Crystal  Symmetry  System  Method  Remark  Result
NaYCo4O8  F-43m, cubic  -1% biaxial strain in the (001) plane  DFT (PBEsol)  -  strain-induced change in total energy 0.574 meV per atom; mean in-plane stress σ∥ (positive = tensile) -0.815 GPa
Cd3S2Te  Cm, monoclinic  +1.5% biaxial strain in the (001) plane  PET-OMat-S (machine-learned potential)  -  strain-induced change in total energy 3.312 meV per atom; mean in-plane stress σ∥ (positive = tensile) 1.198 GPa
Ca3CuN2O  P4/mmm, tetragonal  +1% uniaxial strain along [001]  SevenNet-l3i5 (machine-learned potential)  -  strain-induced change in total energy 0.653 meV per atom; stress along the uniaxial loading direction (positive for tension) 1.331 GPa
Cu2CdSiSe2Te2  Fmm2, orthorhombic  -2.25% biaxial strain in the (100) plane  DFT (r2SCAN)  -  strain-induced change in total energy 8.457 meV per atom; mean in-plane stress σ∥ (positive = tensile) -2.362 GPa
K2BaIrO4  I-4m2, tetragonal  +1% biaxial strain in the (001) plane  MACE-MPA-0 (machine-learned potential)  -  strain-induced change in total energy 1.505 meV per atom; mean in-plane stress σ∥ (positive = tensile) 1.296 GPa
BiAs3Se6  P2_1/m, monoclinic  +1.5% biaxial strain in the (001) plane  PET-MAD-S 1.6 (machine-learned potential)  -  strain-induced change in total energy 1.740 meV per atom; mean in-plane stress σ∥ (positive = tensile) 0.621 GPa
η-AuSn4  Ccce, orthorhombic  +2% biaxial strain in the (001) plane, other dimensions held  PET-MAD-S 1.6 (machine-learned potential)  -  strain-induced change in total energy 7.470 meV per atom; mean in-plane stress σ∥ (positive = tensile) 2.238 GPa
Rb2Cu2TiS4  P4_2/mcm, tetragonal  -0.5% biaxial strain in the (001) plane  PET-OMat-S (machine-learned potential)  -  strain-induced change in total energy 0.297 meV per atom; mean in-plane stress σ∥ (positive = tensile) -0.406 GPa
magnesium hexafluorotitanate  P-31c, trigonal  +3% uniaxial strain along [0001], other dimensions held  DFT (r2SCAN)  -  strain-induced change in total energy 2.927 meV per atom; stress along the uniaxial loading direction (positive for tension) 3.451 GPa
Fe5Co2Ni  R3m, rhombohedral  +3.6% biaxial strain in the (0001) plane  MEAM (force field)  -  strain-induced change in total energy 34.68 meV per atom; mean in-plane stress σ∥ (positive = tensile) 12.57 GPa
Ni3Co  P6_3/mmc, hexagonal  +2.4% biaxial strain in the (0001) plane, other dimensions held  PET-OMat-S (machine-learned potential)  -  strain-induced change in total energy 17.09 meV per atom; mean in-plane stress σ∥ (positive = tensile) 9.907 GPa
CuAuInAlTe4  I-4, tetragonal  +1.6% biaxial strain in the (110) plane  optPBE-vdW  -  strain-induced change in total energy 3.604 meV per atom; mean in-plane stress σ∥ (positive = tensile) 1.161 GPa
Ge4Si5C3  P3m1, trigonal  +1.6% biaxial strain in the (0001) plane  MACE-MPA-0 (machine-learned potential)  -  strain-induced change in total energy 3.450 meV per atom; mean in-plane stress σ∥ (positive = tensile) 2.174 GPa
WCrNi6  Pmm2, orthorhombic  +2% uniaxial strain along [010]  SevenNet-0 (machine-learned potential)  -  strain-induced change in total energy 2.999 meV per atom; stress along the uniaxial loading direction (positive for tension) 4.053 GPa
Fe2Pd3Ni3  Pmmm  -3% biaxial strain in the (001) plane  MACE-MPA-0 (machine-learned potential)  -  strain-induced change in total energy 18.84 meV per atom; mean in-plane stress σ∥ (positive = tensile) -8.387 GPa
TiNi5Cu2  I4/mmm  +1.6% biaxial strain in the (001) plane, other dimensions held  GAM  -  strain-induced change in total energy 4.718 meV per atom; mean in-plane stress σ∥ (positive = tensile) 4.444 GPa
Ru2Ir9Co  P4/mmm, tetragonal  -0.5% biaxial strain in the (100) plane  SevenNet-l3i5 (machine-learned potential)  -  strain-induced change in total energy 0.750 meV per atom; mean in-plane stress σ∥ (positive = tensile) -1.758 GPa
CdHg3Zn3Te7  R3m, rhombohedral  +1.2% biaxial strain in the (0001) plane  Stillinger-Weber (force field)  -  strain-induced change in total energy 2.426 meV per atom; mean in-plane stress σ∥ (positive = tensile) 1.018 GPa
Ba2LaNbO6  C2/m, monoclinic  -1.5% uniaxial strain along [010]  PET-MAD-S 1.6 (machine-learned potential)  -  strain-induced change in total energy 1.585 meV per atom; stress along the uniaxial loading direction (positive for tension) -2.099 GPa
CuVO3  Im-3, cubic  -1% biaxial strain in the (001) plane  SevenNet-l3i5 (machine-learned potential)  -  strain-induced change in total energy 0.233 meV per atom; mean in-plane stress σ∥ (positive = tensile) -2.070 GPa
Ti4CN3  Cmmm, orthorhombic  -1.6% uniaxial strain along [010]  GFN1-xTB (tight binding)  -  strain-induced change in total energy 2.121 meV per atom; stress along the uniaxial loading direction (positive for tension) -4.777 GPa
Ba3Y4O9  R3  +1.2% biaxial strain in the (0001) plane  PET-MAD-S 1.6 (machine-learned potential)  doubtful  strain-induced change in total energy 3.572 meV per atom; mean in-plane stress σ∥ (positive = tensile) 2.721 GPa
wolframite indium tantalate  -  -1% biaxial strain in the (001) plane  PET-OMat-S (machine-learned potential)  -  strain-induced change in total energy 2.068 meV per atom; mean in-plane stress σ∥ (positive = tensile) -2.684 GPa
Ag6GeSO8  I4_1/amd, tetragonal  +0.5% biaxial strain in the (001) plane  DFT (PBEsol)  -  strain-induced change in total energy 0.101 meV per atom; mean in-plane stress σ∥ (positive = tensile) 0.429 GPa